* Al–N bond cleavage in AlCl2(H2O)-NHAl(OH)2(H2O) (a cluster model of AlN) by HF2⁻ in aqueous solution, 3 further explicit waters, etchant at 1 mol/L, a path on which the metal first binds the new group: ωB97M-V/SMD//B3LYP-D4 (remark: this method missed its lab check; the metal has fewer neighbors than in many solids, so may react far more easily than its film; the metal may hold too few waters; ωB97M-V's barriers on metals are below measured ones; forms with a further bridge, which can be much lower, were left out) largest free energy barrier at 25 °C measured from the reactants or any preceding minimum 43.7 kJ/mol, log10 of the pseudo-first-order Eyring rate constant per bond in s⁻¹ at 25 °C and 1 mol/L etchant 5.1
* hydrolysis of the Si–Ge bond in the SiGe cluster model Si(GeH3)(OH)2-GeH3 by H2O in aqueous solution, 6 further explicit waters, in pure water, associative path: r2SCAN-D4/SMD//B3LYP-D4 (remark: this method missed its lab check; ωB97M-V's barriers for Ge and SiGe are far above those from measured etch rates) largest free energy barrier at 25 °C measured from the reactants or any preceding minimum 57.0 kJ/mol, common logarithm of the transition-state theory (TST) rate per bond per second in pure water at 25 °C 2.8